Computed values

Sc2RuIr (space group Fm-3m) was studied in HSE06, where its electronic density of states near the Fermi level (within about 0.2 eV) equals 0.387 states/eV per atom and its average band velocity magnitude at EF equals 9.025 10⁵ m/s. V5Nb (space group P-3m1, No. 164) was studied in TM, where its electronic density of states near the Fermi level (within about 0.2 eV) equals 1.640 states/eV per atom. Within r2SCAN+rVV10, Zn3Cu2Y (space group P6/mmm, No. 191) is found to have an electronic density of states near the Fermi level (within about 0.2 eV) of 0.439 states/eV per atom. InTi4N2S (space group P-6m2, No. 187) was studied in LDA, where its electronic density of states near the Fermi level (within about 0.2 eV) equals 0.528 states/eV per atom. Within HSE06, rocksalt TiN (space group Fm-3m, No. 225) (under +1.2% shear between [001] and [110]) is found to have an electronic density of states near the Fermi level (within about 0.2 eV) of 0.329 states/eV per atom and an average band velocity magnitude at EF of 9.065 10⁵ m/s. Hf4AuN2S (space group P-6m2) was studied in BEEF-vdW, where its electronic density of states near the Fermi level (within about 0.2 eV) equals 0.409 states/eV per atom. Zn2TiSb (space group P4/mmm, No. 123) was studied in PBEsol, where its electronic density of states near the Fermi level (within about 0.2 eV) equals 0.682 states/eV per atom, its directionally averaged bare plasma frequency equals 5.868 eV, its ħω_p,ab equals 5.939 eV, its bare c-axis plasma frequency ωp,c equals 5.722 eV, its orientation-averaged ρλ product equals 9.220 10⁻¹⁶ Ω m² and its resistivity–mean free path product in the basal plane equals 9.063 10⁻¹⁶ Ω m². Within PBEsol, ZnRh2Mo (space group I4/mmm, No. 139) (using the TaRh2Zn cell parameters) is found to have an electronic density of states near the Fermi level (within about 0.2 eV) of 0.950 states/eV per atom, an average band velocity magnitude at EF of 2.834 10⁵ m/s, a directionally averaged bare plasma frequency of 4.209 eV, a ħω_p,ab of 3.580 eV, a bare c-axis plasma frequency ωp,c of 5.245 eV and an orientation-averaged ρλ product of 9.876 10⁻¹⁶ Ω m².